[the study of a defect (r2SCAN, against HSE06's band edges)] MgCdO2 [R-3m], oxygen vacancy (VO): E_form (mid-gap Fermi level, growth conditions favoring the defect) = 0.29 eV
[derived from DFT (r2SCAN)] BaCd2O3 [Cmcm]: E_g (r2SCAN starting point of G0W0) = 1.29 eV
[r2SCAN+DMFT at 600 K with a fixed double counting] KFe2GeN [Cmcm]: magnetic-ion character at the poorer band edge in DMFT, set to 0 if gapless or if a wide band determines the gap = 0.00 %
[DFT (r2SCAN)] Sc3CoC4 [Immm]: G-modulus = 132 GPa, Young's modulus of elasticity = 318 GPa